Calculated properties

Crystal & System & Theory & Remark & Result \\
\hline
gaseous AsH2(SH) & name: (sulfanyl)arsine & B2GP-PLYP-D3(BJ)//ωB97X-D3(BJ) & not checked against measurements & vertical IE 9.63 eV; adiabatic ionisation energy 9.06 eV; EA_adiab 0.28 eV; vertical detachment energy of the anion 1.38 eV \\
gaseous RhCp(CO)(SMe2) & name: carbonyl(cyclopentadienyl)(dimethyl sulfide)rhodium & B2GP-PLYP-D3(BJ)//ωB97X-D3(BJ) & not checked against measurements & vertical IE 6.72 eV; adiabatic ionisation energy 6.52 eV; EA_adiab 0.03 eV; vertical detachment energy of the anion 0.94 eV \\
gaseous [Al(NMe2)3]2 & name: tris(dimethylamido)aluminium dimer & ωB97M-V//ωB97X-D3(BJ) & - & vertical IE 7.37 eV \\
gaseous cyclohexene & - & ωB97M-V//ωB97X-D3(BJ) & - & vertical IE 8.99 eV; adiabatic ionisation energy 8.63 eV \\
gaseous ZnCpCl & name: chloro(cyclopentadienyl)zinc & ωB97M-V//ωB97X-D3(BJ) & not checked against measurements & vertical IE 9.12 eV; IP_ad (cation rearranges during geometry optimization) 8.55 eV; EA_ad (rearranged anion structure) 0.60 eV; vertical electron detachment energy of the rearranged anion 2.34 eV \\
gaseous SiCl3(NMe2) & name: trichloro(dimethylamino)silane & B2GP-PLYP-D3(BJ)//ωB97X-D3(BJ) & not checked against measurements & vertical IE 9.20 eV; adiabatic ionisation energy 8.56 eV; EA_adiab 0.15 eV; vertical detachment energy of the anion 2.34 eV \\
gaseous MoCp(NO) & name: (cyclopentadienyl)(nitrosyl)molybdenum & B2GP-PLYP-D3(BJ)//ωB97X-D3(BJ) & not checked against measurements; a ground state's spin is unsure & vertical IE 6.58 eV; adiabatic ionisation energy 6.39 eV \\
gaseous AlH(PH3) & name: hydrido(phosphine)aluminium & B2GP-PLYP-D3(BJ)//ωB97X-D3(BJ) & not checked against measurements & vertical IE 7.27 eV; adiabatic ionisation energy 6.81 eV; vertical electron affinity EA_v 0.11 eV; EA_adiab 0.22 eV; vertical detachment energy of the anion 0.35 eV \\
gaseous Zr(MeCp)2(OMe) & name: methoxobis(methylcyclopentadienyl)zirconium & ωB97M-V//ωB97X-D3(BJ) & not checked against measurements & vertical IE 5.48 eV; adiabatic ionisation energy 5.41 eV \\
gaseous Sn(iPr)(NMe2)2 & name: bis(dimethylamido)(isopropyl)tin & r2SCAN-D4//ωB97X-D3(BJ) & not checked against measurements & vertical IE 6.28 eV; adiabatic ionisation energy 6.10 eV; vertical electron affinity EA_v 1.14 eV; EA_adiab 1.85 eV; vertical detachment energy of the anion 2.06 eV \\
gaseous W(CO)5(NH3) & name: amminepentacarbonyltungsten & r2SCAN-D4//ωB97X-D3(BJ) & not checked against measurements & vertical IE 7.79 eV; adiabatic ionisation energy 7.74 eV; vertical electron affinity EA_v 0.87 eV; EA_adiab 1.09 eV; vertical detachment energy of the anion 1.10 eV \\
gaseous cyclohexanone & - & ωB97M-V//ωB97X-D3(BJ) & - & vertical IE 9.21 eV; adiabatic ionisation energy 9.01 eV \\
gaseous ZrCl3(acac) & name: (acetylacetonato)trichlorozirconium & B2GP-PLYP-D3(BJ)//ωB97X-D3(BJ) & not checked against measurements & vertical IE 9.74 eV; adiabatic ionisation energy 9.15 eV; vertical electron affinity EA_v 1.12 eV; EA_adiab 1.66 eV; vertical detachment energy of the anion 2.14 eV \\
gaseous ReBr3 & name: rhenium tribromide & CCSD(T)//ωB97X-D3(BJ) & not checked against measurements & vertical IE 8.47 eV; adiabatic ionisation energy 8.03 eV; vertical electron affinity EA_v 2.56 eV; EA_adiab 2.68 eV; vertical detachment energy of the anion 3.08 eV \\
gaseous SnF(OH)3 & name: fluorotrihydroxotin & PBE0-D3(BJ)//ωB97X-D3(BJ) & not checked against measurements & vertical IE 11.62 eV; adiabatic ionisation energy 10.86 eV; vertical electron affinity EA_v 0.56 eV; EA_adiab 1.39 eV; vertical detachment energy of the anion 3.05 eV \\
gaseous Au(PH3) & name: (phosphine)gold & CCSD(T)//ωB97X-D3(BJ) & not checked against measurements & vertical IE 6.71 eV; adiabatic ionisation energy 6.55 eV; vertical electron affinity EA_v 0.83 eV; EA_adiab 1.61 eV; vertical detachment energy of the anion 2.36 eV \\
gaseous SbClBr2 & name: dibromochloroantimony & r2SCAN-D4//ωB97X-D3(BJ) & not checked against measurements & vertical IE 9.88 eV; adiabatic ionisation energy 9.80 eV; vertical electron affinity EA_v 0.65 eV; EA_adiab 2.07 eV; vertical detachment energy of the anion 3.51 eV \\
gaseous RhF5 & name: rhodium pentafluoride & B2GP-PLYP-D3(BJ)//ωB97X-D3(BJ) & not checked against measurements & vertical IE 12.89 eV; adiabatic ionisation energy 12.58 eV; vertical electron affinity EA_v 5.22 eV; EA_adiab 5.71 eV \\
gaseous IrI(CO)3 & name: tricarbonyliodoiridium & ωB97M-V//ωB97X-D3(BJ) & not checked against measurements & vertical IE 8.64 eV; adiabatic ionisation energy 8.58 eV; EA_adiab 1.71 eV \\
gaseous Nb(NMe2) & name: (dimethylamido)niobium & B2GP-PLYP-D3(BJ)//ωB97X-D3(BJ) & not checked against measurements & vertical IE 6.17 eV; adiabatic ionisation energy 5.94 eV \\
gaseous Hf(CH2SiMe3)Cl3 & name: trichloro(trimethylsilylmethyl)hafnium & B2GP-PLYP-D3(BJ)//ωB97X-D3(BJ) & not checked against measurements & vertical IE 9.73 eV; IP_ad (cation rearranges during geometry optimization) 8.91 eV; vertical electron affinity EA_v 0.07 eV; EA_adiab 0.74 eV; vertical detachment energy of the anion 1.83 eV \\
gaseous TiCpH3 & name: (cyclopentadienyl)trihydridotitanium & PBE0-D3(BJ)//ωB97X-D3(BJ) & not checked against measurements & vertical IE 9.61 eV; IP_ad (cation rearranges during geometry optimization) 6.57 eV; vertical electron affinity EA_v 0.72 eV; EA_adiab 1.17 eV; vertical detachment energy of the anion 1.42 eV \\
gaseous MoCpMe2 & name: (cyclopentadienyl)dimethylmolybdenum & r2SCAN-D4//ωB97X-D3(BJ) & not checked against measurements; a ground state's spin is unsure & vertical IE 6.77 eV; adiabatic ionisation energy 6.05 eV; vertical electron affinity EA_v 0.57 eV; EA_adiab 0.68 eV; vertical detachment energy of the anion 0.72 eV \\
gaseous GaCl2(OSiH3) & name: dichloro(siloxo)gallium & B2GP-PLYP-D3(BJ)//ωB97X-D3(BJ) & not checked against measurements & vertical IE 11.56 eV; adiabatic ionisation energy 10.30 eV; vertical electron affinity EA_v 0.34 eV; EA_adiab 1.74 eV; vertical detachment energy of the anion 3.18 eV \\